Calculated properties

antimony arsenide (SbAs) [C2/m, no. 12] | r2SCAN+rVV10 | interband imaginary permittivity ε″ at 3 eV 24 | interband imaginary permittivity ε″ at 5 eV 9.7